At the DFT (PBEsol) level, the neutral hafnium vacancy (V_Hf) in Hf3RhCo2Al3 in P31m, #157 (periodic cell with 27 atoms) shows a DOS within ~0.4 eV of E_F of 0.709 states/eV per atom.